First-principles data

AgInTeSe (space group Pc, No. 7), P1 order with 50% unlike pairs by PBEsol → energy relative to the I212121 order 3.819 meV/atom
KAlSeTe (space group Cc, No. 9) by LDA (remark: doubtful: it includes the strain energy of another functional's geometry) → energy relative to the I212121 order -13.37 meV/atom
MgGeSbAs (space group C2, No. 5), C2 order with 67% unlike pairs by OFR2 (remark: doubtful: it includes the strain energy of another functional's geometry) → energy relative to the I212121 order -0.014 meV/atom